DFT results

According to r2SCAN meta-GGA, La₄Ti₃O₁₂ (R3̄) ((112̄0)-plane biaxial strain: -3%, cell clamped out of plane) (remark: doubtful: two programs disagree under PBEsol) has an energy relative to the unstrained structure of 29.63 meV per atom.
According to PET-MAD-S 1.6 (machine-learned potential), Y₄CoNi₃Sn₂ (Cm) ((010)-plane biaxial strain: -1.5%, cell clamped out of plane) has an energy relative to the unstrained structure of 5.555 meV per atom and a direction-averaged in-plane stress σ_ip (positive for tension) of -3.017 GPa.
At the DFT (PBEsol) level, Rb₂K₂ZnP₂ (R3̄m) (+2.4% strain applied along the [11̄00] axis) shows an energy relative to the unstrained structure of 1.407 meV per atom and a uniaxial stress σ (positive in tension) of 0.555 GPa.
According to PET-OMat-S (machine-learned potential), Mo₅Ni₄ (I4/mmm) (+1% strain applied along the [110] axis) has an energy relative to the unstrained structure of 0.515 meV per atom and a uniaxial stress σ (positive in tension) of 1.248 GPa.
At the MACE-MPA-0 (machine-learned potential) level, ordered In₀.₂₅Al₀.₇₅P (Amm2) ((100)-plane biaxial strain: +2%, cell clamped out of plane) shows an energy relative to the unstrained structure of 11.60 meV per atom and a direction-averaged in-plane stress σ_ip (positive for tension) of 4.049 GPa.
According to HSE06 hybrid DFT, UPSe (P4/nmm) (+2.4% strain applied along the [001] axis) (remark: doubtful) has an energy relative to the unstrained structure of 24.56 meV per atom and a uniaxial stress σ (positive in tension) of -1.897 GPa.
At the CHGNet 0.3.0+D3(BJ) (machine-learned potential) level, wolframite InTaO₄ (P2/c) ((010)-plane biaxial strain: +2%, cell clamped out of plane) shows an energy relative to the unstrained structure of 10.61 meV per atom and a direction-averaged in-plane stress σ_ip (positive for tension) of 6.627 GPa.
According to DFT (PBEsol), Pd₆Cu₂B (Fm3̄m) (ε_biax = +3% in the (001) plane) (remark: doubtful) has an energy relative to the unstrained structure of 8.539 meV per atom.
At the PET-OMat-S (machine-learned potential) level, LiLa₂O₃H (Immm) (+4.5% shear, axes [100] and [010]) shows an energy relative to the unstrained structure of 4.061 meV per atom and a shearing stress (τ) of 2.353 GPa.
According to MACE-MPA-0 (machine-learned potential), BaCaTaNbO₆ (F4̄3m) (+3% strain applied along the [001] axis) has an energy relative to the unstrained structure of 9.871 meV per atom and a uniaxial stress σ (positive in tension) of 7.383 GPa.
At the MACE-MPA-0 (machine-learned potential) level, Sc₃S (Cmcm) (+1.5% strain applied along the [010] axis) shows an energy relative to the unstrained structure of 0.764 meV per atom and a uniaxial stress σ (positive in tension) of 0.821 GPa.
According to PBEsol+D3(BJ), AgHg₂GaTe₄ (I4̄2m) (ε_biax = -0.75% in the (001) plane) has an energy relative to the unstrained structure of 0.217 meV per atom and a direction-averaged in-plane stress σ_ip (positive for tension) of -0.381 GPa.
At the DFT-LDA level, CrVZrN₃ (P3m1) (ε_biax = +1.5% in the (0001) plane) shows an energy relative to the unstrained structure of 6.104 meV per atom and a direction-averaged in-plane stress σ_ip (positive for tension) of 6.907 GPa.
According to PET-OMat-S (machine-learned potential), Fe3Sn (P63/mmc) (-0.5% uniaxial strain along [1-100]) has an energy relative to the unstrained structure of 0.165 meV per atom and a uniaxial stress σ (positive in tension) of -0.748 GPa.
At the DFT (PBEsol) level, Cu2HgSnSSe3 (Cm) (-1.5% uniaxial strain along [001]) shows an energy relative to the unstrained structure of 1.044 meV per atom and a uniaxial stress σ (positive in tension) of -0.906 GPa.
According to r2SCAN meta-GGA, Li₂CdSiTe₄ (I4̄2m) (-2.25% strain applied along the [001] axis) has an energy relative to the unstrained structure of 1.247 meV per atom and a uniaxial stress σ (positive in tension) of -0.526 GPa.
According to r2SCAN meta-GGA, Ni₂Au₃CuSn₆ (P3̄1m) (ε_biax = +1% in the (0001) plane) has an energy relative to the unstrained structure of 1.782 meV per atom and a direction-averaged in-plane stress σ_ip (positive for tension) of 1.590 GPa.
According to r2SCAN+D3(BJ), Ag₅Au₂ (I4/mmm) (ε_biax = +2% in the (100) plane) has an energy relative to the unstrained structure of 8.723 meV per atom and a direction-averaged in-plane stress σ_ip (positive for tension) of 4.065 GPa.
At the DFT (PBEsol) level, SrCaTe4 (P4/nbm) (-0.8% uniaxial strain along [110]) shows an energy relative to the unstrained structure of 0.526 meV per atom and a uniaxial stress σ (positive in tension) of -0.697 GPa.
At the MACE-MPA-0+D3(BJ) (machine-learned potential) level, ordered Al₀.₅Ga₀.₅N (P3m1) (+2.4% strain applied along the [0001] axis) shows an energy relative to the unstrained structure of 6.971 meV per atom and a uniaxial stress σ (positive in tension) of 8.574 GPa.
According to DFT (PBEsol), Os₄FeGa₅ (P4/mmm) (ε_biax = +1.6% in the (110) plane) (remark: doubtful) has an energy relative to the unstrained structure of 8.439 meV per atom.
At the DFT (PBEsol) level, ZnCdHg₃S₂Te₃ (Pm) (ε_biax = +0.5% in the (001) plane) shows an energy relative to the unstrained structure of 0.308 meV per atom and a direction-averaged in-plane stress σ_ip (positive for tension) of 0.402 GPa.
According to EAM (force field), Co₂Pd₆Ni (Fmmm) ((001)-plane biaxial strain: +1.5%, cell clamped out of plane) has an energy relative to the unstrained structure of 7.430 meV per atom and a direction-averaged in-plane stress σ_ip (positive for tension) of 5.619 GPa.
According to CHGNet 0.3.0 (machine-learned potential), BaRhSi (P2₁3) (ε_biax = -2% in the (110) plane) has an energy relative to the unstrained structure of 3.461 meV per atom and a direction-averaged in-plane stress σ_ip (positive for tension) of -1.149 GPa.
According to r2SCAN+D3(BJ), SnS₂ (R3̄m) (ε_biax = +0.5% in the (101̄0) plane) has an energy relative to the unstrained structure of 0.243 meV per atom and a direction-averaged in-plane stress σ_ip (positive for tension) of 0.419 GPa.
According to MACE-MPA-0+D3(BJ) (machine-learned potential), Cu₂ZnSnS₄ (I4̄) (-3.6% strain applied along the [110] axis) has an energy relative to the unstrained structure of 5.790 meV per atom and a uniaxial stress σ (positive in tension) of -2.627 GPa.
At the PET-MAD-S 1.6 (machine-learned potential) level, a two-dimensional (2D) nanosheet of ordered GeSe₀.₅Te₀.₅ (ε = +3% along the shortest lattice translation, zero transverse strain) (remark: doubtful: it relaxed to a cell whose proportions differ from the given one's by over 8%) shows an energy relative to the unstrained structure of 5.506 meV per atom and a uniaxial stress (tension positive) of 1.179 N/m.
At the BKS (force field) level, moganite (SiO2) (C2/c) (+0.8% biaxial strain in the (010) plane) (remark: doubtful) shows an energy relative to the unstrained structure of 0.956 meV per atom and a direction-averaged in-plane stress σ_ip (positive for tension) of 1.590 GPa.
At the OFR2 level, ScInPbCl₆ (P312) (+1.5% strain applied along the [0001] axis) shows an energy relative to the unstrained structure of 0.489 meV per atom and a uniaxial stress σ (positive in tension) of 0.161 GPa.
At the AM05 level, RuAl₂ (I4/mmm) (ε_biax = -0.75% in the (100) plane) shows an energy relative to the unstrained structure of 1.666 meV per atom and a direction-averaged in-plane stress σ_ip (positive for tension) of -2.577 GPa.
According to r2SCAN meta-GGA, Cu₂NiSn (P4/mmm) (-3% strain applied along the [110] axis) (remark: doubtful) has an energy relative to the unstrained structure of 7.441 meV per atom.
At the BLYP level, MgPb₃S₃Se (R3m) (ε_biax = +3% in the (0001) plane) shows an energy relative to the unstrained structure of 11.85 meV per atom and a direction-averaged in-plane stress σ_ip (positive for tension) of 2.226 GPa.